Simulation summary

r2SCAN meta-GGA predicts that Ti36F (space group P-3m1) (no spin) has a ΔEf of -0.09 eV/atom.
optB86b-vdW predicts that TlAl16Sb15O48 (space group R3, No. 146) has a magnetization M of 0.00 μ_B/atom.
HSE06 hybrid DFT gives LuInO3 (space group Ibca, No. 73) a volume of 13.6 Å^3/atom.
r2SCAN meta-GGA predicts that Ti4CN3 (space group Pm-3m, No. 221) has an elongation ratio of the Wulff shape of 1, a Wulff shape flatness of 1, a weighted surface energy γ̄ (Wulff shape) of 1.518 J/m² and a formation energy of a 5-nanometer particle of -1.591 eV/atom.
r2SCAN meta-GGA predicts that CdCN2 (space group R-3m, No. 166) has a bulk modulus B0 of 99 GPa.
TDDFT on the F centre (PBE0, in an embedded cluster) gives Rb4MgBr6 (space group R-3c, No. 167) a TDDFT ⟨E_abs⟩ of the F center of 2.43 eV, a lowest F-center absorption energy (TDDFT) of 2.07 eV and a F-center band splitting (TDDFT) of 0.66 eV.
G₀W₀@r2SCAN, with the vacuum from r2SCAN predicts that the SrHgAs2O7 (010) surface (space group P-1, No. 2) has a one-shot GW electron affinity at the most stable facet of 4.44 eV and a G₀W₀ ionization energy (IE) of the lowest-energy facet of 8.38 eV.
r2SCAN meta-GGA predicts that the neutral oxygen vacancy (VO) in La3YSc4O12 (space group Pm, No. 6) has a total magnetic moment change ΔM upon vacancy formation of 0.00 Bohr magnetons.
r2SCAN+rVV10, against HSE06's band edges predicts that indium-site zinc (ZnIn) in In2Se5 (space group C2/m, No. 12) has a donor transition level below the conduction band minimum of 1.46 eV, an acceptor level position above Ev of 0.25 eV, a depth of the defect's deepest level from the nearer band edge of 0.25 eV, a defect emission peak energy of 1.04 eV and a classical capture barrier of 1.16 eV.
r2SCAN meta-GGA gives MnPt5In (space group P4/mmm, No. 123) a density ρ of 16.02 g/cc, a ΔE vs. competing phases of 105 meV atom⁻¹, a cohesion energy of 5.27 eV/atom and a total DOS at the Fermi energy of 0.65 per eV per atom.
r2SCAN meta-GGA gives the neutral nitrogen vacancy (VN) in Hf2N (space group P-3m1, No. 164) a total magnetic moment change ΔM upon vacancy formation of 0.00 Bohr magnetons.
r2SCAN meta-GGA gives CsNaS (space group P4/nmm, No. 129) a density ρ of 3.44 g/cc, a ΔE vs. competing phases of -41 meV atom⁻¹ and a cohesion energy of 2.86 eV/atom.
r2SCAN meta-GGA predicts that HfAu3 (space group Pmmn, No. 59) has a G-modulus of 53 GPa and a modulus of elasticity in tension of 144 GPa.
r2SCAN meta-GGA predicts that V5B6 (space group Cmmm) (no spin) has a volume of 8.6 Å^3/atom.
DFT-LDA predicts that Ni6InSi (space group P4/mmm, No. 123) has a density ρ of 9.29 g/cc, a ΔE vs. competing phases of 23 meV atom⁻¹ and a total DOS at the Fermi energy of 1.00 per eV per atom.
HSEsol gives Cd8GeSi8Sb15 (space group C2, No. 5) a ΔEf of 0.05 eV/atom.